DFT results

## 3C-SiC in F-43m, B on C's site next to B on C's site, 3C polytype, charge +1, spin 1/2, about Cs symmetry, nucleus: C with 4 Si at 1.84 to 1.91 Å, 3.14 Å from the atom with the most spin
r²SCAN on HSE06 geometries results
remark: probably depends on the cell's size; in a test radical the isotropic part was over 25% off the all-electron value
isotropic ¹³C hyperfine coupling a: 6.59 MHz
axial ¹³C hyperfine coupling b (A∥ = a + 2b): 4.34 MHz

## C in Fd-3m, Na on C's site, charge -1, spin 1, about C2v symmetry, nucleus: C with 3 C at 1.47 to 1.48 Å and 1 Na at 1.87 Å, with the most spin, mean of 2 alike
DD-PBE0 on HSE06 geometries results
isotropic ¹³C hyperfine coupling a: 39.1 MHz
axial ¹³C hyperfine coupling b (A∥ = a + 2b): 35.4 MHz
net spin on the atom (in its Voronoi cell): 0.559 electrons